According to r2SCAN+rVV10, BaCl₆LaLi (space group P3̄1c, no. 163) has an electrons per atom (filled shells, Ba 5p) of 6.0, a band centre from the valence band top (filled shells, Ba 5p) of -10.22 eV, an electrons per atom (filled shells, La 5d) of 1.5, an electrons per atom (filled shells, La 4f) of 0.2, a band centre from the valence band top (filled shells, La 4f) of -0.51 eV and an electrons per atom (filled shells, Cl 3p) of 5.6.
According to r2SCAN, RuSbTe (space group P21) has an electrons per atom (filled shells, Ru 4d) of 7.5, a band centre from the valence band top (filled shells, Ru 4d) of -2.09 eV, an electrons per atom (filled shells, Sb 5s) of 1.7, a band centre from the valence band top (filled shells, Sb 5s) of -9.12 eV, an electrons per atom (filled shells, Sb 5p) of 3.2 and a band centre from the valence band top (filled shells, Sb 5p) of -2.95 eV.
At the r2SCAN+rVV10 level, Ba2AgAu3Sb4 (space group P-4m2) shows an electrons per atom (filled shells, Sb 5s) of 1.8, a band centre from the Fermi level (filled shells, Sb 5s) of -9.48 eV, an electrons per atom (filled shells, Sb 5p) of 4.0 and a band centre from the Fermi level (filled shells, Sb 5p) of -3.15 eV.
According to r2SCAN, Ga₃LaPd₂ (space group P6/mmm, no. 191) has an electrons per atom (filled shells, La 5d) of 2.1, a band centre from the Fermi level (filled shells, La 5d) of -2.39 eV, an electrons per atom (filled shells, La 4f) of 0.2, a band centre from the Fermi level (filled shells, La 4f) of -2.01 eV, an electrons per atom (filled shells, Pd 4d) of 9.2 and a band centre from the Fermi level (filled shells, Pd 4d) of -3.38 eV.